1. InTe (P63/mmc), Cd substituting for In, 1 in 16: r2SCAN+rVV10 (remark: doubtful: it includes the strain energy of another functional's geometry) substitutional energy 0.6 eV
2. BiSbSe$_2$Te (R3m, no. 160), 2D sheet, 2-layer slab: PBE+D3(BJ) cleavage energy 0.4 J/m2
3. Y$_2$InN$_3$ (I4/mmm, no. 139), neutral interstitial lithium (Li$_{\mathrm{i}}$), 30-atom supercell, elemental reference states: PBEsol (remark: doubtful) E$_{form}$ 2.0 eV
4. B$_4$N$_2$PAs (P3m1, no. 156): PBE enthalpy of formation 0.0 eV atom⁻¹
5. ordered Zn$_2$Sn$_{0.5}$Si$_{0.5}$O$_4$ (I$\bar{4}$, no. 82), lithium dopant on a zinc site (LiZn), sublattice concentration 1/8: PBEsol total magnetization of the cell 1 μ_B, largest atomic spin magnetic moment 0.090 μ_B
6. SrPbHfTiO$_6$ (I$\bar{4}$, no. 82): LDA+U (remark: doubtful) conduction-band effective mass 0.81 m0
7. VNi$_3$Te$_8$ (C2/m, no. 12), 2D sheet, 2-layer slab: rVV10 cleavage energy 0.6 J/m2
8. MnP(100) surface (Pnma, no. 62), t$_{film}$ = 10.3 Å: r2SCAN (remark: doubtful) E$_{vac}$ − E$_F$ 5.0 eV
9. MnFeB8 (P2/m), (110) surface, 10.0 Å film: PBE (remark: doubtful) mean nearest-neighbor separation 1.743 Å, geometric slab thickness excluding atomic radii 8.614 Å, shortest interatomic distance d$_{min}$ 1.619 Å
10. ordered Na$_{0.75}$Li$_{0.25}$I(10$\bar{1}$0) surface (R$\bar{3}$m, no. 166), t$_{film}$ = 5.2 Å: WC (remark: doubtful: it includes the strain energy of another functional's geometry) surface energy per unit area 0.2 J/m2
11. SnCuO$_2$ (P4mm, no. 99): PBE+D3(BJ) lattice parameter a 3.827 Å, unit-cell edge length c 4.270 Å, crystallographic density D$_x$ 5.691 g/cm³, mean nearest-neighbor separation 2.024 Å, mean spacing of neighbouring layers 4.270 Å
12. Te$_2$GeO$_6$ (P2$_1$/c, no. 14), fluorine dopant on an oxygen site (FO) (site 1 of 3), 8.33% F-doped: HSE06@PBE computed largest eigenvalue gap in the neighborhood of the Fermi level 1.981 eV, computed energy of the lowest unoccupied state relative to the highest occupied state 1.738 eV, total magnetization of the cell 1 μ_B, largest atomic spin magnetic moment 0.374 μ_B